r2SCAN meta-GGA predicts that La3N2S (C2/m) has an average DOS within approximately ±0.4 eV of the Fermi level of 0.252 states/eV per atom.